Task: estimate the r2SCAN+rVV10 result for the short-circuited TiN(111)/Pca2_1-Hf0.5Zr0.5O2(001)/TiN(111) heterostructure with each electrode terminated by its Ti plane (8 cation planes thick, ordered alloy, rock-salt TiN strained to fit the film, abrupt single-domain model, polarization counted from cubic fluorite, with 1 O removed for each outermost cation at its top interface, polarized away from the top interface, at the interface that the polarization points away from) (remark: not checked against measurements; the film became distorted at an interface).
Answer: interlayer spacing between the last cation layer of the film and the first electrode layer 2.69 Å, Δz_buckling (first electrode layer) 0.03 Å and net Bader charge on the half of the electrode adjacent to the interface 0.08 e/nm²

Task: estimate the r2SCAN+rVV10 result for ferroelectric orthorhombic (Pca2_1) Hf0.5Zr0.5O2(001) sandwiched between short-circuited Mo(001) electrodes (8 cation planes thick, ordered alloy, bcc Mo strained to fit the film, abrupt single-domain model, polarization counted from cubic fluorite, at the interface that the polarization points away from) (remark: not checked against measurements; the electrode is strained by up to 5.6%).
Answer: interlayer spacing between the last cation layer of the film and the first electrode layer 2.83 Å, Δz_buckling (first electrode layer) 0.11 Å, net Bader charge on the half of the electrode adjacent to the interface 3.04 e/nm², mean Bader charge on the outermost oxygen atoms of the film -1.25 e and greatest out-of-plane protrusion of the film's O atoms past its interfacial cation layer 1.31 Å

Task: estimate the r2SCAN+rVV10 result for a wurtzite Al0.67Sc0.33N(0001) film sandwiched between two Al(111) electrodes under short-circuit boundary conditions (8 cation planes thick, ordered alloy with zigzag chains of the rarer cation, fcc Al strained to fit the film, abrupt single-domain model, with 1/3 O added for each outermost cation at its top interface, polarized away from the top interface, at the interface that the polarization points toward) (remark: not checked against measurements; an electrode reconstructed).
Answer: interlayer spacing between the last cation layer of the film and the first electrode layer 2.72 Å, Δz_buckling (first electrode layer) 0.06 Å, net Bader charge on the half of the electrode adjacent to the interface -2.79 e/nm², mean Bader charge on the outermost nitrogen atoms of the film -2.24 e and greatest out-of-plane protrusion of the film's N atoms past its interfacial cation layer -0.49 Å

Q: What does r2SCAN+rVV10 give for a short-circuited NbN(111)/Ga0.67Sc0.33N(0001)/NbN(111) capacitor with a wurtzite film and Nb-terminated electrodes (monodomain film with 8 cation planes and abrupt contacts, minority cation ordered in zigzag chains, mismatch taken up by straining the rocksalt NbN, contact at the tail end of P) (remark: not checked against measurements; the electrode is strained by up to 6.2%)?
A: The interlayer spacing between the last cation layer of the film and the first electrode layer is 2.68 Å, the Δz_buckling (first electrode layer) is 0.07 Å, the net Bader charge on the half of the electrode adjacent to the interface is 4.40 e/nm², the mean Bader charge on the outermost nitrogen atoms of the film is -1.69 e and the greatest out-of-plane protrusion of the film's N atoms past its interfacial cation layer is 0.61 Å.

Task: estimate the r2SCAN+rVV10 result for a (001)-oriented SrNbO3/P4mm-PbZr0.5Ti0.5O3/SrNbO3 heterostructure with SrO-terminated electrodes under short-circuit boundary conditions (17 cation planes thick, ending in (Zr,Ti)O2, ordered alloy, cubic perovskite SrNbO3 strained to fit the film, abrupt single-domain model, at the interface that the polarization points toward) (remark: not checked against measurements).
Answer: interlayer spacing between the last cation layer of the film and the first electrode layer 1.99 Å, Δz_buckling (first electrode layer) 0.06 Å, net Bader charge on the half of the electrode adjacent to the interface 1.07 e/nm², mean Bader charge on the outermost oxygen atoms of the film -1.35 e and greatest out-of-plane protrusion of the film's O atoms past its interfacial cation layer -0.04 Å

Task: estimate the r2SCAN+rVV10 result for a Pca2_1 ZrO2(001) ferroelectric capacitor with CoAl(110) top and bottom electrodes in short circuit (8 cation planes thick, CsCl-type CoAl strained to fit the film, abrupt single-domain model, polarization counted from cubic fluorite, at the interface that the polarization points away from) (remark: not checked against measurements; the electrode is strained by up to 6.5%).
Answer: interlayer spacing between the last cation layer of the film and the first electrode layer 2.82 Å, Δz_buckling (first electrode layer) 0.77 Å, net Bader charge on the half of the electrode adjacent to the interface 4.87 e/nm², mean Bader charge on the outermost oxygen atoms of the film -1.46 e and greatest out-of-plane protrusion of the film's O atoms past its interfacial cation layer 1.45 Å

Q: What does r2SCAN+rVV10 give for a shorted capacitor of wurtzite Zn0.67Mg0.33O (0001) between N-ended TaN(111) electrodes (8 cation planes thick, ordered alloy with zigzag chains of the rarer cation, rock-salt TaN strained to fit the film, abrupt single-domain model, at the interface that the polarization points toward) (remark: not checked against measurements; an electrode reconstructed)?
A: The interlayer spacing between the last cation layer of the film and the first electrode layer is 2.03 Å, the Δz_buckling (first electrode layer) is 0.05 Å, the net Bader charge on the half of the electrode adjacent to the interface is -2.68 e/nm², the mean Bader charge on the outermost oxygen atoms of the film is -1.41 e and the greatest out-of-plane protrusion of the film's O atoms past its interfacial cation layer is -0.63 Å.

Q: What does r2SCAN+rVV10 give for the short-circuited TiC(111)/Pca2_1-Hf0.5Zr0.5O2(001)/TiC(111) heterostructure with each electrode terminated by its C plane (8 cation planes thick, ordered alloy, rock-salt TiC strained to fit the film, single domain, polarization counted from cubic fluorite, at the interface that the polarization points away from) (remark: not checked against measurements; an electrode reconstructed; an interface reacted)?
A: The interlayer spacing between the last cation layer of the film and the first electrode layer is 1.64 Å, the Δz_buckling (first electrode layer) is 0.49 Å, the net Bader charge on the half of the electrode adjacent to the interface is 2.59 e/nm², the mean Bader charge on the outermost oxygen atoms of the film is -1.26 e and the greatest out-of-plane protrusion of the film's O atoms past its interfacial cation layer is 2.05 Å.

Task: estimate the r2SCAN+rVV10 result for a (001)-oriented SrRuO3/P4mm-PbTiO3/SrRuO3 heterostructure with RuO2-terminated electrodes under short-circuit boundary conditions (17 cation planes thick, ending in PbO, cubic perovskite SrRuO3 strained to fit the film, abrupt single-domain model, at the interface that the polarization points away from) (remark: not checked against measurements).
Answer: interlayer spacing between the last cation layer of the film and the first electrode layer 2.33 Å, Δz_buckling (first electrode layer) 0.12 Å, net Bader charge on the half of the electrode adjacent to the interface 0.15 e/nm², mean Bader charge on the outermost oxygen atoms of the film -1.09 e and greatest out-of-plane protrusion of the film's O atoms past its interfacial cation layer 0.31 Å

Task: estimate the r2SCAN+rVV10 result for a wurtzite AlN(0001) film sandwiched between two Mo(111) electrodes under short-circuit boundary conditions (8 cation planes thick, bcc Mo strained to fit the film, abrupt single-domain model, at the interface that the polarization points toward) (remark: not checked against measurements; an electrode reconstructed; the film reconstructed here).
Answer: interlayer spacing between the last cation layer of the film and the first electrode layer 1.97 Å, Δz_buckling (first electrode layer) 0.26 Å, net Bader charge on the half of the electrode adjacent to the interface -2.92 e/nm², mean Bader charge on the outermost nitrogen atoms of the film -2.38 e and greatest out-of-plane protrusion of the film's N atoms past its interfacial cation layer -0.53 Å

Task: estimate the r2SCAN+rVV10 result for a short-circuited Pt(001)/BaTiO3(001)/Pt(001) capacitor with a tetragonal P4mm film (17 cation planes thick, ending in TiO2, at -1% biaxial strain, fcc Pt strained to fit the film, abrupt single-domain model, at the interface that the polarization points toward) (remark: not checked against measurements).
Answer: interlayer spacing between the last cation layer of the film and the first electrode layer 2.01 Å, Δz_buckling (first electrode layer) 0.00 Å, net Bader charge on the half of the electrode adjacent to the interface -0.49 e/nm², mean Bader charge on the outermost oxygen atoms of the film -1.16 e and greatest out-of-plane protrusion of the film's O atoms past its interfacial cation layer -0.15 Å

Task: estimate the r2SCAN+rVV10 result for a shorted capacitor of polar (Pca21) Hf0.5Zr0.5O2 (111) between Ru(0001) electrodes (6 cation planes thick, ordered alloy, hcp Ru strained to fit the film, abrupt single-domain model, polarization counted from cubic fluorite, with Ta in place of all the outermost cations and 1/2 O added for each outermost cation at its top interface, polarized toward the top interface, at the interface that the polarization points away from) (remark: not checked against measurements; the film became distorted at an interface).
Answer: interlayer spacing between the last cation layer of the film and the first electrode layer 2.87 Å, Δz_buckling (first electrode layer) 0.14 Å, net Bader charge on the half of the electrode adjacent to the interface 1.12 e/nm², mean Bader charge on the outermost oxygen atoms of the film -1.25 e and greatest out-of-plane protrusion of the film's O atoms past its interfacial cation layer 0.95 Å